{"formula": "gallium zinc oxide (amorphous, 1 Ga per 5 Zn)", "case": "Zn atom (bonded to 3 O; 3.53 Å from the defect) at an O vacancy holding two H (charge 0; as two H on metals; the missing O was bonded to 4 Zn; nearest metals Zn at 2.0 Å, Zn at 2.1 Å, Zn at 2.4 Å, Zn at 2.8 Å and Zn at 2.9 Å)", "xc": "r²SCAN", "remark": "not checked against measurements; a learned potential made the glass; includes a lasting rearrangement of the glass; with the core hole its sign may differ", "initial-state Zn 1s binding-energy shift (relative to its element's mean in the defect-free film) [eV]": 0.90, "initial-state Zn 1s binding-energy shift (relative to the same atom without the defect) [eV]": 0.09}
{"formula": "indium zinc oxide (amorphous, 1 In per 5 Zn)", "case": "Zn atom (bonded to 4 O; 2.48 Å from the defect) at interstitial H (charge -1; as a hydroxyl; nearest metals Zn at 2.3 Å, Zn at 2.3 Å, Zn at 2.5 Å, Zn at 2.5 Å and In at 2.6 Å)", "xc": "r²SCAN", "remark": "not checked against measurements; a learned potential made the glass; it may ionize in a larger cell; metals trap two of the electrons, and in HSE06 such forms are almost never as stable as charge +1; without the cell's charged background, about 0.2 eV higher per unit of positive charge; with the core hole its sign may differ", "initial-state Zn 1s binding-energy shift (relative to its element's mean in the defect-free film) [eV]": -0.09, "initial-state Zn 1s binding-energy shift (relative to the same atom without the defect) [eV]": 0.15}